Relaxed structures from a DFT study of Ni on Al's site at the threading edge (a-type) dislocation in AlN (P63mc)

They can include metastable forms and reference structures, such as a clean host or a free molecule. Learned potentials proposed many of the starting structures, and made any amorphous part.

The defect in the dipole's cell (Al339N340Ni, charge +1, net moment 2 μB), relaxed in r2SCAN:
680
Lattice="26.4386 0 -0.0002 1.6211 26.9622 -0.0001 0 0 9.9566" pbc="T T T"
Al 18.087 19.363 0.008
Al 16.8 22.184 0.009
Al 18.691 24.706 0.006
N 19.803 22.105 1.631
N 9.001 9.063 1.819
N 22.238 16.209 1.839
N 23.627 18.927 1.827
N 22.152 0.141 1.901
N 18.881 0.193 1.904
N 25.448 0.234 1.9
N 2.338 0.408 1.898
N 15.552 0.395 1.902
N 5.66 0.588 1.899
N 12.235 0.592 1.901
N 8.95 0.675 1.901
N 20.543 2.82 1.896
N 23.774 2.819 1.896
N 0.606 2.915 1.896
N 17.296 2.915 1.899
N 3.922 3.086 1.897
N 13.989 3.104 1.899
N 7.283 3.3 1.9
N 10.634 3.318 1.902
N 18.992 5.53 1.893
N 22.169 5.476 1.891
N 25.355 5.506 1.892
N 2.14 5.624 1.896
N 15.786 5.662 1.898
N 5.433 5.84 1.904
N 12.499 5.888 1.906
N 8.989 6.251 1.931
N 20.66 8.196 1.883
N 23.722 8.173 1.882
N 17.623 8.312 1.884
N 26.778 8.252 1.881
N 3.345 8.434 1.878
N 14.644 8.505 1.88
N 6.23 8.723 1.856
N 11.778 8.783 1.854
N 22.206 10.881 1.874
N 25.194 10.913 1.872
N 19.231 10.985 1.877
N 1.706 11.088 1.874
N 16.303 11.193 1.88
N 4.61 11.345 1.87
N 13.398 11.411 1.871
N 7.502 11.611 1.856
N 10.497 11.633 1.856
N 20.746 13.633 1.868
N 23.698 13.567 1.862
N 26.622 13.736 1.869
N 17.855 13.894 1.882
N 3.083 13.996 1.874
N 14.93 14.079 1.877
N 6.007 14.222 1.869
N 9 14.31 1.867
N 11.998 14.258 1.87
N 25.124 16.353 1.857
N 19.411 16.601 1.884
N 1.558 16.652 1.875
N 16.464 16.757 1.881
N 4.494 16.863 1.875
N 13.511 16.912 1.879
N 7.488 16.977 1.874
N 10.508 16.992 1.876
N 21.065 19.341 1.888
N 26.385 19.293 1.872
N 18.075 19.409 1.883
N 2.891 19.495 1.878
N 5.916 19.622 1.88
N 15.09 19.563 1.886
N 8.981 19.678 1.882
N 12.048 19.657 1.884
N 24.058 21.762 1.905
N 27.382 22.027 1.895
N 4.172 22.201 1.891
N 16.814 22.166 1.903
N 7.363 22.308 1.89
N 10.529 22.338 1.89
N 13.68 22.287 1.893
N 22.121 24.405 1.913
N 25.48 24.498 1.907
N 2.389 24.702 1.898
N 18.713 24.663 1.913
N 5.685 24.872 1.895
N 15.415 24.858 1.9
N 8.938 24.972 1.896
N 12.169 24.968 1.897
Al 18.303 21.165 2.433
Al 20.365 23.779 2.429
Al 18.906 2.019 2.476
Al 22.159 1.961 2.476
Al 25.429 2.038 2.476
Al 2.297 2.201 2.477
Al 15.603 2.202 2.477
Al 5.632 2.389 2.477
Al 12.275 2.402 2.477
Al 8.958 2.49 2.477
Al 20.57 4.627 2.477
Al 23.768 4.622 2.477
Al 0.552 4.711 2.478
Al 17.362 4.722 2.478
Al 3.824 4.874 2.48
Al 14.098 4.9 2.479
Al 7.173 5.087 2.504
Al 10.733 5.117 2.495
Al 19.104 7.33 2.48
Al 22.185 7.274 2.478
Al 25.276 7.303 2.479
Al 1.911 7.416 2.481
Al 16.057 7.46 2.482
Al 4.917 7.607 2.484
Al 13.078 7.655 2.483
Al 7.758 7.917 2.488
Al 10.27 7.957 2.494
Al 20.691 9.987 2.478
Al 23.71 9.962 2.477
Al 26.721 10.043 2.477
Al 17.704 10.11 2.48
Al 3.242 10.231 2.476
Al 14.77 10.307 2.477
Al 6.144 10.502 2.472
Al 11.872 10.554 2.473
Al 9.005 10.762 2.471
Al 22.208 12.655 2.475
Al 25.203 12.689 2.474
Al 19.235 12.769 2.479
Al 1.707 12.878 2.474
Al 16.329 12.995 2.477
Al 4.613 13.133 2.473
Al 13.409 13.196 2.476
Al 7.523 13.361 2.475
Al 10.486 13.381 2.476
Al 23.719 15.319 2.471
Al 20.731 15.395 2.477
Al 26.642 15.513 2.472
Al 17.876 15.696 2.478
Al 3.091 15.788 2.474
Al 14.939 15.867 2.479
Al 6.02 15.995 2.476
Al 11.987 16.029 2.478
Al 9 16.078 2.477
Al 22.239 17.919 2.453
Al 25.102 18.108 2.468
Al 1.488 18.444 2.476
Al 19.522 18.418 2.477
Al 16.531 18.537 2.484
Al 4.44 18.645 2.476
Al 13.538 18.693 2.478
Al 7.462 18.755 2.476
Al 10.506 18.77 2.477
Al 22.76 20.444 2.466
Al 25.862 21.025 2.463
Al 2.623 21.264 2.469
Al 15.199 21.343 2.481
Al 5.799 21.402 2.472
Al 12.085 21.441 2.477
Al 8.952 21.461 2.475
Al 23.858 23.57 2.477
Al 27.221 23.806 2.474
Al 4.081 23.984 2.473
Al 16.994 23.951 2.482
Al 7.332 24.096 2.474
Al 10.547 24.129 2.476
Al 13.756 24.078 2.477
Al 22.138 26.268 2.476
Al 25.446 26.314 2.475
Al 2.336 26.493 2.475
Al 18.791 26.476 2.478
Al 5.654 26.665 2.474
Al 15.467 26.657 2.477
Al 8.938 26.771 2.475
Al 12.192 26.77 2.476
N 7.726 7.832 4.342
N 10.3 7.856 4.343
N 9.008 10.732 4.328
N 23.726 15.295 4.344
N 22.233 17.862 4.309
N 25.089 18.099 4.335
N 20.361 23.703 4.349
N 18.904 2.031 4.388
N 22.155 1.972 4.387
N 25.428 2.061 4.386
N 2.298 2.229 4.386
N 15.605 2.221 4.388
N 5.638 2.417 4.391
N 12.276 2.422 4.392
N 8.961 2.511 4.392
N 20.571 4.634 4.381
N 23.766 4.632 4.38
N 0.549 4.727 4.381
N 17.366 4.731 4.383
N 3.821 4.896 4.385
N 14.106 4.916 4.387
N 7.197 5.123 4.393
N 10.729 5.141 4.394
N 19.109 7.324 4.372
N 22.185 7.273 4.372
N 25.272 7.302 4.371
N 1.898 7.409 4.368
N 16.074 7.446 4.37
N 4.888 7.584 4.362
N 13.113 7.625 4.363
N 20.687 9.976 4.366
N 23.711 9.954 4.365
N 26.727 10.03 4.364
N 17.698 10.092 4.368
N 3.249 10.212 4.364
N 14.767 10.285 4.367
N 6.151 10.474 4.354
N 11.87 10.524 4.353
N 22.204 12.642 4.359
N 19.217 12.748 4.364
N 25.215 12.672 4.357
N 1.723 12.859 4.362
N 16.316 12.973 4.369
N 4.629 13.112 4.361
N 13.399 13.177 4.363
N 7.534 13.341 4.351
N 10.482 13.362 4.351
N 20.711 15.366 4.354
N 26.652 15.499 4.356
N 17.864 15.673 4.369
N 3.102 15.769 4.364
N 14.934 15.855 4.37
N 6.03 15.981 4.361
N 11.984 16.017 4.364
N 9.003 16.068 4.361
N 1.478 18.428 4.365
N 19.512 18.377 4.368
N 16.553 18.543 4.377
N 4.437 18.637 4.369
N 13.547 18.69 4.374
N 7.462 18.752 4.369
N 10.51 18.768 4.371
N 22.651 20.537 4.385
N 25.818 21.036 4.394
N 18.42 21.2 4.35
N 2.604 21.272 4.385
N 15.241 21.35 4.386
N 5.794 21.411 4.38
N 12.1 21.447 4.381
N 8.955 21.469 4.379
N 23.833 23.595 4.403
N 27.208 23.83 4.39
N 4.077 24.006 4.386
N 17.02 23.962 4.396
N 7.334 24.114 4.384
N 10.554 24.142 4.384
N 13.769 24.09 4.388
N 22.124 26.264 4.396
N 25.44 26.336 4.392
N 2.335 26.522 4.388
N 18.796 26.487 4.388
N 5.658 26.692 4.387
N 15.474 26.675 4.391
N 8.943 26.792 4.387
N 12.197 26.787 4.389
Al 5.423 5.851 4.941
Al 12.512 5.898 4.938
Al 8.992 6.311 4.861
Al 9.003 9.005 4.941
Al 18.881 0.235 4.968
Al 22.159 0.171 4.965
Al 25.457 0.267 4.964
Al 2.343 0.44 4.965
Al 15.543 0.435 4.969
Al 5.662 0.614 4.963
Al 12.229 0.619 4.965
Al 8.948 0.697 4.963
Al 20.545 2.845 4.964
Al 23.78 2.843 4.963
Al 0.609 2.944 4.962
Al 17.295 2.945 4.963
Al 3.923 3.115 4.96
Al 13.986 3.133 4.961
Al 7.283 3.331 4.954
Al 10.632 3.344 4.954
Al 18.998 5.542 4.961
Al 22.172 5.489 4.962
Al 25.354 5.52 4.961
Al 2.133 5.639 4.957
Al 15.796 5.674 4.956
Al 20.661 8.193 4.965
Al 23.723 8.172 4.964
Al 26.778 8.248 4.964
Al 17.626 8.302 4.965
Al 3.341 8.422 4.964
Al 14.65 8.487 4.964
Al 6.234 8.691 4.955
Al 11.774 8.744 4.955
Al 22.205 10.868 4.967
Al 25.203 10.9 4.965
Al 19.222 10.966 4.967
Al 1.718 11.07 4.964
Al 16.292 11.168 4.965
Al 4.625 11.322 4.961
Al 13.386 11.386 4.963
Al 7.516 11.581 4.959
Al 10.487 11.603 4.96
Al 23.707 13.545 4.966
Al 20.735 13.605 4.969
Al 26.637 13.718 4.963
Al 17.839 13.86 4.965
Al 3.103 13.972 4.962
Al 14.916 14.055 4.967
Al 6.023 14.2 4.963
Al 11.984 14.236 4.965
Al 9.001 14.293 4.962
Al 22.24 16.17 4.962
Al 25.128 16.335 4.963
Al 19.399 16.543 4.967
Al 1.57 16.628 4.964
Al 16.458 16.733 4.972
Al 4.504 16.844 4.966
Al 13.5 16.894 4.97
Al 7.491 16.964 4.966
Al 10.503 16.979 4.967
Al 23.586 18.91 4.954
Al 21.104 19.133 4.997
Al 26.361 19.267 4.971
Al 18.107 19.391 4.977
Al 2.879 19.481 4.971
Al 15.092 19.549 4.978
Al 5.912 19.617 4.969
Al 8.978 19.675 4.968
Al 12.047 19.65 4.971
Al 24.047 21.768 4.97
Al 27.372 22.038 4.969
Al 4.167 22.213 4.968
Al 16.837 22.173 4.973
Al 7.361 22.318 4.967
Al 10.53 22.345 4.968
Al 13.685 22.293 4.973
Al 22.14 24.437 4.963
Al 25.492 24.531 4.969
Al 2.393 24.731 4.967
Al 18.697 24.716 4.97
Al 5.687 24.895 4.966
Al 15.407 24.883 4.974
Al 8.939 24.99 4.966
Al 12.166 24.985 4.967
Al 19.871 22.097 5.12
N 6.23 8.723 6.834
N 11.778 8.783 6.832
N 9.001 9.063 6.797
N 4.61 11.345 6.848
N 13.397 11.412 6.849
N 7.502 11.611 6.834
N 10.497 11.633 6.834
N 20.746 13.629 6.846
N 23.7 13.563 6.84
N 26.622 13.737 6.847
N 6.007 14.222 6.847
N 9 14.31 6.845
N 11.998 14.258 6.849
N 22.243 16.197 6.818
N 25.125 16.355 6.836
N 23.63 18.935 6.809
N 22.15 0.141 6.88
N 18.881 0.202 6.885
N 25.448 0.234 6.879
N 2.338 0.407 6.876
N 15.551 0.401 6.88
N 5.66 0.587 6.877
N 12.236 0.592 6.879
N 8.95 0.674 6.879
N 20.543 2.823 6.875
N 23.774 2.819 6.874
N 0.605 2.915 6.875
N 17.296 2.918 6.878
N 3.922 3.086 6.876
N 13.989 3.105 6.878
N 7.283 3.3 6.879
N 10.634 3.318 6.88
N 18.992 5.53 6.872
N 22.17 5.477 6.869
N 25.355 5.506 6.87
N 2.14 5.624 6.874
N 15.786 5.662 6.877
N 5.433 5.839 6.882
N 12.499 5.889 6.884
N 8.989 6.251 6.909
N 20.66 8.196 6.861
N 23.722 8.173 6.86
N 17.623 8.312 6.862
N 26.779 8.251 6.859
N 3.346 8.434 6.857
N 14.644 8.505 6.858
N 22.206 10.88 6.852
N 25.195 10.911 6.851
N 19.23 10.983 6.855
N 1.706 11.088 6.853
N 16.302 11.192 6.858
N 17.853 13.89 6.86
N 3.084 13.996 6.852
N 14.93 14.08 6.855
N 19.404 16.587 6.864
N 1.559 16.653 6.853
N 16.465 16.759 6.859
N 4.495 16.863 6.853
N 13.511 16.913 6.857
N 7.488 16.977 6.853
N 10.508 16.992 6.854
N 21.071 19.244 6.865
N 26.389 19.294 6.851
N 18.087 19.42 6.856
N 2.892 19.495 6.856
N 5.917 19.622 6.858
N 15.092 19.563 6.866
N 8.982 19.678 6.86
N 12.05 19.657 6.862
N 24.049 21.762 6.886
N 19.958 22.017 6.916
N 27.378 22.026 6.873
N 4.171 22.201 6.869
N 16.845 22.156 6.87
N 7.363 22.308 6.868
N 10.532 22.337 6.868
N 13.688 22.286 6.871
N 22.107 24.409 6.888
N 25.477 24.498 6.886
N 2.388 24.702 6.876
N 18.725 24.68 6.88
N 5.685 24.872 6.874
N 15.42 24.855 6.88
N 8.939 24.971 6.874
N 12.171 24.967 6.876
Al 9.005 10.762 7.449
Al 23.722 15.315 7.45
Al 22.25 17.906 7.443
Al 25.102 18.113 7.444
Al 22.712 20.45 7.435
Al 25.853 21.024 7.441
Al 18.372 21.182 7.436
Al 2.621 21.264 7.447
Al 20.351 23.734 7.446
Al 17.013 23.947 7.45
Al 22.132 26.262 7.448
Al 18.906 2.021 7.456
Al 22.158 1.961 7.453
Al 25.428 2.038 7.454
Al 2.297 2.201 7.455
Al 15.603 2.204 7.456
Al 5.632 2.389 7.455
Al 12.275 2.402 7.455
Al 8.958 2.49 7.455
Al 20.57 4.627 7.455
Al 23.768 4.622 7.455
Al 0.552 4.71 7.456
Al 17.362 4.723 7.456
Al 3.824 4.874 7.459
Al 14.098 4.901 7.458
Al 7.173 5.086 7.482
Al 10.733 5.117 7.473
Al 19.104 7.33 7.459
Al 22.185 7.274 7.457
Al 25.276 7.302 7.457
Al 1.911 7.415 7.46
Al 16.057 7.46 7.461
Al 4.917 7.607 7.462
Al 13.078 7.655 7.462
Al 7.758 7.917 7.466
Al 10.27 7.957 7.472
Al 20.691 9.986 7.457
Al 23.711 9.961 7.455
Al 26.721 10.042 7.456
Al 17.704 10.11 7.458
Al 3.242 10.231 7.455
Al 14.77 10.307 7.456
Al 6.145 10.502 7.45
Al 11.871 10.554 7.452
Al 22.209 12.654 7.453
Al 25.205 12.687 7.453
Al 19.234 12.768 7.457
Al 1.707 12.878 7.452
Al 16.328 12.994 7.456
Al 4.613 13.133 7.451
Al 13.409 13.197 7.454
Al 7.523 13.361 7.454
Al 10.486 13.381 7.454
Al 20.731 15.392 7.455
Al 26.642 15.514 7.45
Al 17.873 15.692 7.458
Al 3.091 15.788 7.453
Al 14.939 15.869 7.456
Al 6.02 15.995 7.454
Al 11.988 16.029 7.456
Al 9 16.078 7.455
Al 1.489 18.444 7.454
Al 19.521 18.405 7.459
Al 16.541 18.545 7.455
Al 4.441 18.645 7.454
Al 13.541 18.694 7.457
Al 7.462 18.756 7.454
Al 10.508 18.771 7.455
Al 15.219 21.346 7.453
Al 5.799 21.402 7.45
Al 12.09 21.441 7.454
Al 8.953 21.461 7.452
Al 23.844 23.572 7.45
Al 27.218 23.805 7.451
Al 4.081 23.984 7.451
Al 7.332 24.096 7.452
Al 10.548 24.128 7.454
Al 13.76 24.077 7.455
Al 25.443 26.314 7.453
Al 2.335 26.493 7.454
Al 18.79 26.474 7.456
Al 5.654 26.665 7.453
Al 15.47 26.657 7.454
Al 8.939 26.771 7.453
Al 12.193 26.769 7.454
N 25.272 7.302 9.349
N 1.898 7.409 9.347
N 16.074 7.446 9.349
N 4.888 7.584 9.34
N 13.113 7.626 9.341
N 7.726 7.832 9.32
N 10.3 7.856 9.321
N 20.687 9.976 9.345
N 23.711 9.954 9.343
N 26.726 10.03 9.342
N 17.698 10.092 9.346
N 3.249 10.212 9.342
N 14.768 10.285 9.345
N 6.151 10.474 9.332
N 11.87 10.524 9.331
N 9.008 10.731 9.306
N 22.204 12.643 9.338
N 19.218 12.748 9.342
N 25.214 12.673 9.336
N 1.723 12.859 9.34
N 16.317 12.974 9.347
N 4.629 13.112 9.339
N 13.398 13.176 9.341
N 7.534 13.341 9.329
N 10.482 13.362 9.33
N 23.724 15.298 9.323
N 20.711 15.367 9.332
N 26.653 15.497 9.334
N 3.102 15.769 9.342
N 14.931 15.852 9.347
N 6.03 15.981 9.339
N 11.982 16.017 9.342
N 9.003 16.067 9.339
N 22.218 17.873 9.306
N 25.092 18.095 9.312
N 1.479 18.427 9.344
N 4.437 18.637 9.347
N 7.462 18.752 9.347
N 10.508 18.768 9.349
N 18.903 2.03 9.368
N 22.156 1.975 9.365
N 25.428 2.061 9.364
N 2.298 2.229 9.364
N 15.604 2.222 9.367
N 5.638 2.417 9.369
N 12.275 2.423 9.37
N 8.961 2.511 9.37
N 20.57 4.634 9.36
N 23.766 4.633 9.358
N 0.549 4.728 9.359
N 17.366 4.731 9.362
N 3.821 4.896 9.364
N 14.106 4.916 9.365
N 7.197 5.123 9.371
N 10.729 5.141 9.372
N 19.109 7.324 9.351
N 22.185 7.273 9.35
N 17.867 15.677 9.351
N 19.516 18.393 9.355
N 16.54 18.532 9.352
N 13.542 18.688 9.352
N 22.678 20.521 9.355
N 25.823 21.037 9.372
N 18.291 21.162 9.364
N 2.606 21.272 9.363
N 5.793 21.411 9.358
N 12.093 21.447 9.358
N 15.22 21.352 9.362
N 8.953 21.469 9.357
N 23.836 23.595 9.381
N 20.363 23.821 9.397
N 27.21 23.83 9.368
N 4.078 24.007 9.364
N 17.014 23.962 9.371
N 7.334 24.114 9.362
N 10.552 24.143 9.362
N 13.765 24.091 9.366
N 22.13 26.271 9.373
N 25.441 26.337 9.37
N 2.335 26.522 9.366
N 18.787 26.486 9.373
N 5.658 26.693 9.366
N 15.472 26.678 9.369
N 8.943 26.793 9.366
N 12.196 26.789 9.367
Al 8.992 6.311 9.84
Ni 19.831 22.086 9.813
Al 18.877 0.229 9.941
Al 22.164 0.175 9.941
Al 25.458 0.267 9.942
Al 2.343 0.441 9.943
Al 15.542 0.434 9.944
Al 5.662 0.615 9.941
Al 12.228 0.62 9.942
Al 8.948 0.697 9.941
Al 20.545 2.844 9.942
Al 23.78 2.844 9.941
Al 0.61 2.944 9.94
Al 17.294 2.944 9.941
Al 3.923 3.116 9.939
Al 13.986 3.134 9.939
Al 7.283 3.331 9.933
Al 10.632 3.345 9.932
Al 18.997 5.542 9.94
Al 22.172 5.489 9.94
Al 25.354 5.521 9.939
Al 2.133 5.639 9.935
Al 15.796 5.673 9.934
Al 5.423 5.851 9.919
Al 12.512 5.898 9.916
Al 20.661 8.193 9.943
Al 23.723 8.172 9.942
Al 26.778 8.248 9.942
Al 17.626 8.303 9.943
Al 3.341 8.422 9.942
Al 14.65 8.487 9.942
Al 6.234 8.691 9.933
Al 11.774 8.744 9.933
Al 9.003 9.005 9.919
Al 22.205 10.869 9.945
Al 25.202 10.9 9.944
Al 19.222 10.966 9.946
Al 1.718 11.07 9.942
Al 16.293 11.168 9.943
Al 4.625 11.322 9.939
Al 13.386 11.385 9.942
Al 7.515 11.581 9.938
Al 10.487 11.603 9.939
Al 23.706 13.547 9.944
Al 20.736 13.607 9.946
Al 26.638 13.717 9.942
Al 17.84 13.862 9.944
Al 3.103 13.972 9.941
Al 14.915 14.053 9.945
Al 6.023 14.2 9.941
Al 11.984 14.236 9.943
Al 9.001 14.292 9.941
Al 22.237 16.177 9.94
Al 25.129 16.334 9.94
Al 1.57 16.628 9.942
Al 19.406 16.555 9.941
Al 16.454 16.727 9.949
Al 4.504 16.844 9.945
Al 13.499 16.893 9.948
Al 7.491 16.964 9.944
Al 10.503 16.979 9.945
Al 23.588 18.906 9.921
Al 21.113 19.219 9.942
Al 26.361 19.267 9.947
Al 2.879 19.481 9.949
Al 5.912 19.617 9.947
Al 8.977 19.675 9.946
Al 12.044 19.65 9.948
Al 24.047 21.76 9.934
Al 27.374 22.038 9.945
Al 4.168 22.213 9.946
Al 7.36 22.318 9.945
Al 10.526 22.346 9.946
Al 13.674 22.294 9.949
Al 25.495 24.53 9.944
Al 2.393 24.731 9.945
Al 5.687 24.896 9.944
Al 15.405 24.885 9.946
Al 8.938 24.99 9.944
Al 12.164 24.987 9.945
Al 15.086 19.55 9.951
Al 22.167 24.451 9.951
